First-principles data

compound	space group	system	functional	atomic volume [Å3/atom]
In2SnS4	#62	-	r2SCAN+rVV10	22
Sr16Hf7GeO32	P2/m	no spin	PBE0	15